First-principles data

crystal	symmetry	case	functional	result
TiN	Fm-3m	ordered alloy with O on 1 of 8 N sites, neutral Ti8N7O cell of symmetry Fm-3m, in tension along [100], other stresses relaxed	RPBE	true tensile stress (at 1% tensile strain) 4.26 GPa; true tensile stress (at 2.5% tensile strain) 9.62 GPa; true tensile stress (at 5% tensile strain) 16.3 GPa; true tensile stress (at 7.5% tensile strain) 20.9 GPa; true tensile stress (at 10% tensile strain) 23.7 GPa; true tensile stress (at 12.5% tensile strain) 24.3 GPa
Cu (copper)	#225	ordered alloy formed by replacing 1 out of every 16 Cu atoms with Al, Cu15Al, no net charge, symmetry Im-3m, stretched along [110], other stresses zero	PBEsol	true tensile stress (at 8.1% tensile strain) 5.11 GPa; true tensile stress (at 8.8% tensile strain) 4.90 GPa; true tensile stress (at 10% tensile strain) 4.35 GPa